Computed values

According to harmonic transition-state theory on r²SCAN+rVV10//rev-vdW-DF2, Si3H8(ads) → SiH3SiH2SiH2(ads) + H(ads) over EtCp-precovered (1.9 per nm²) Ni/Si-terminated NiSi(111) (slab cell with a surface area of 1.54 nm²) (remark: the same calculation in rev-vdW-DF2 missed its lab check on clean surfaces' barriers; a lower path, on which other bonds change too, may exist) has a log10 of the forward rate coefficient in s⁻¹ at 200 °C of 6.1, a log10 of the forward rate coefficient in s⁻¹ at 300 °C of 7.2, a log10 of the forward rate coefficient in s⁻¹ at 400 °C of 7.9, a log10 of the reverse rate coefficient in s⁻¹ per surface site at 300 °C, for unit coverages of the reacting species of -2.8 and a log10 of the reactive sticking coefficient at 300 °C, neglecting site blocking by the layer of -3.5.